Formula & Symmetry & System & Theory & Remark & Result \\
\hline
Mo2W(100) slab & #69 & t_film = 4.7 Å & DFT (r2SCAN) & doubtful: it includes the strain energy of another functional's geometry & surface energy σ 3.89 J m-2 \\
NiAs-type CrSb(10-10) slab & - & t_film = 13.7 Å & DFT (PBEsol) & - & magnetic moment 1.38 μB/atom \\
WMoSi4 & Cmmm & (010) surface, 15.7 Å film & DFT (PBE) & - & E_vac − EF 4.47 eV \\
Ge2Sc2Se5 & #164 & two-dimensional crystal, 2-layer & hybrid DFT (HSE06) & - & theoretical band gap 1.25 eV \\
ZrNi4As2 & P42/mnm & - & DFT (PBEsol) & - & lattice constant a 6.992 Å; c 3.718 Å; theoretical density 8.694 g cm⁻³; mean nearest-neighbour (NN) spacing 2.396 Å; shortest interatomic distance 2.329 Å \\
Al2C2Ca(110) slab & #10 & t_film = 5.0 Å & DFT (PBE) & - & surface energy σ 0.36 J m-2 \\
Si5Sn(010) slab & #44 & hydrogen-terminated film, 17.8 Å thick & HSE06@PBE & - & theoretical band gap 1.13 eV \\
antifluorite Mg2Pb & - & - & LDA (VWN) & - & N(E) within ~0.2 eV of EF 0.111 states/eV per atom \\
ZrGa3 & I4/mmm & - & DFT (PBEsol) & - & N(E) within ~0.2 eV of EF 0.279 states/eV per atom; mean Fermi speed 7.307 10⁵ m/s \\
GeSi11 & #25 & Mg dopant on a Si site (site 2 of 7), 1 out of 22 & hybrid DFT (HSE06) & - & theoretical largest gap near EF 0.818 eV; theoretical HOMO-LUMO gap 0.818 eV \\
Co3Ni2Si10 & C2/m & (001) surface, 8.0 Å film & DFT (PBEsol) & - & surface energy σ 2.06 J m-2 \\
ordered Mg0.75Cd0.25 & - & (10-11)-oriented film, ~7 Å thick, outermost Cd replaced by Hg & DFT (PBEsol) & - & mean nearest-neighbour (NN) spacing 2.933 Å; thickness t measured between outermost atomic centres 6.779 Å; distance from a substituted site to the nearest host atom in the film 2.885 Å \\
WMoS4 & P-6m2 & Nb substituting for Mo, 1 in 4 & rev-vdW-DF2 & - & substitution energy -0.52 eV \\
rutile O2Sn & - & neutral H interstitial, 24-atom host supercell, Sn-rich regime & DFT (PBEsol) & - & formation energy E_f 0.44 eV \\
Cs5AgSe3 & P31m & neutral Cs vacancy (3-fold site), 27-atom cell, from the pure elements & DFT (PBE) & - & formation energy E_f 1.66 eV \\
AlO14Sc2Si4Y & #5 & - & DFT (PBEsol) & - & me* 5.04 m₀ \\